First-principles data

r2SCAN gives the BaAgP$_3$O$_9$(011) surface (space group P2$_1$2$_1$2$_1$, no. 19) (BaO-terminated, with O beneath) a surface energy of 0.42 J/m².
r²SCAN+U gives the ZnMn$_3$O$_7$(10$\bar{1}$4) surface (space group R$\bar{3}$, no. 148) (terminated by half a plane of O, with O, half a plane of Zn, Mn, half a plane of O and Mn beneath) a surface energy of 0.97 J/m².
r²SCAN+rVV10 predicts that the Al$_2$BiSb(101) surface (space group I$\bar{4}$2d, no. 122) (terminated by half a plane of Al, with Bi beneath) has a surface energy of 0.98 J/m².
r²SCAN+U predicts that the CrWO$_4$(111) surface (space group Cmmm, no. 65) (terminated by 2 O, with CrW beneath) has a surface energy of 1.55 J/m².